r²SCAN+rVV10 with HSE06 band edges predicts that a bilayer with WSSe on top of HfSSe (remark: this method failed a lab check: barrier for holes) has a VBM of HfSSe relative to WSSe of -0.944 eV. r²SCAN+rVV10 with HSE06 band edges gives a bilayer with ZrS2 on top of CdPSe3 (remark: this method failed a lab check: barrier for holes) a VBM of CdPSe3 relative to ZrS2 of 0.717 eV. r²SCAN+rVV10 with HSE06 band edges predicts that a bilayer with MoSeTe on top of PdSe2 (remark: this method failed a lab check: barrier for holes) has a VBM of PdSe2 relative to MoSeTe of -0.862 eV. r²SCAN+rVV10 with HSE06 band edges predicts that a bilayer with Mo0.5W0.5Se2 on top of WS2 (remark: this method failed a lab check: barrier for holes) has a VBM of WS2 relative to Mo0.5W0.5Se2 of -0.399 eV. r²SCAN+rVV10 with HSE06 band edges predicts that MoS2 on HfSe2 (remark: this method failed a lab check: barrier for holes) has a VBM of HfSe2 relative to MoS2 of 0.364 eV. r²SCAN+rVV10 with HSE06 band edges predicts that a bilayer with PdSe2 on top of MoSe2 (remark: this method failed a lab check: barrier for holes) has a VBM of MoSe2 relative to PdSe2 of 0.328 eV. r²SCAN+rVV10 with HSE06 band edges gives MoTeSe on WS2 (remark: this method failed a lab check: barrier for holes) a VBM of WS2 relative to MoTeSe of -0.0852 eV. r²SCAN+rVV10 with HSE06 band edges gives a bilayer with In2Se3-tet on top of GeS (remark: this method failed a lab check: barrier for holes) a VBM of GeS relative to In2Se3-tet of 0.0174 eV. r²SCAN+rVV10 with HSE06 band edges predicts that a bilayer with ZrSe2 on top of Mo0.5W0.5Te2 (remark: unreliable, as it has next to no gap; this method failed a lab check: barrier for holes) has a VBM of Mo0.5W0.5Te2 relative to ZrSe2 of 0.924 eV. r²SCAN+rVV10 with HSE06 band edges gives a bilayer with PtSeTe on top of WSe2 (remark: this method failed a lab check: barrier for holes) a VBM of WSe2 relative to PtSeTe of -0.392 eV. r²SCAN+rVV10 with HSE06 band edges predicts that a bilayer with HfS2 on top of PdS2 (remark: this method failed a lab check: barrier for holes) has a VBM of PdS2 relative to HfS2 of 0.636 eV. r²SCAN+rVV10 with HSE06 band edges gives PtO2 on PtSe2 (remark: this method failed a lab check: barrier for holes) a VBM of PtSe2 relative to PtO2 of 2.13 eV. r²SCAN+rVV10 with HSE06 band edges predicts that a bilayer with MoTe2 on top of MoSSe (remark: this method failed a lab check: barrier for holes) has a VBM of MoSSe relative to MoTe2 of -0.506 eV. r²SCAN+rVV10 with HSE06 band edges predicts that a bilayer with PtO2 on top of PbFI (remark: this method failed a lab check: barrier for holes) has a VBM of PbFI relative to PtO2 of 1.29 eV. r²SCAN+rVV10 with HSE06 band edges predicts that a bilayer with SiH on top of InSe (remark: this method failed a lab check: barrier for holes) has a VBM of InSe relative to SiH of -0.926 eV. r²SCAN+rVV10 with HSE06 band edges gives a bilayer with MoS2 on top of ZrSeS (remark: this method failed a lab check: barrier for holes) a VBM of ZrSeS relative to MoS2 of -0.0198 eV. r²SCAN+rVV10 with HSE06 band edges gives SiH on SnSe2 (remark: unreliable, as it has next to no gap; this method failed a lab check: barrier for holes) a VBM of SnSe2 relative to SiH of -0.887 eV. r²SCAN+rVV10 with HSE06 band edges gives a bilayer with MoSSe on top of MoSe2 (remark: this method failed a lab check: barrier for holes) a VBM of MoSe2 relative to MoSSe of -0.0313 eV. r²SCAN+rVV10 with HSE06 band edges predicts that a bilayer with PtSeS on top of PdSe2 (remark: this method failed a lab check: barrier for holes) has a VBM of PdSe2 relative to PtSeS of 0.585 eV. r²SCAN+rVV10 with HSE06 band edges gives a bilayer with Mo0.75W0.25Se2 on top of Sb2Te2Se (remark: this method failed a lab check: barrier for holes) a VBM of Sb2Te2Se relative to Mo0.75W0.25Se2 of 0.358 eV. r²SCAN+rVV10 with HSE06 band edges gives a bilayer with ZrSeS on top of Mo0.25W0.75S2 (remark: this method failed a lab check: barrier for holes) a VBM of Mo0.25W0.75S2 relative to ZrSeS of 0.249 eV. r²SCAN+rVV10 with HSE06 band edges predicts that a bilayer with In2Se3-oct on top of PdS2 (remark: this method failed a lab check: barrier for holes) has a VBM of PdS2 relative to In2Se3-oct of 0.618 eV. r²SCAN+rVV10 with HSE06 band edges predicts that a bilayer with Bi2Se3 on top of phosphorene (remark: unreliable, as it has next to no gap; this method failed a lab check: barrier for holes) has a VBM of phosphorene relative to Bi2Se3 of 0.887 eV. r²SCAN+rVV10 with HSE06 band edges predicts that ZrS2 on PtSSe (remark: this method failed a lab check: barrier for holes) has a VBM of PtSSe relative to ZrS2 of 0.896 eV.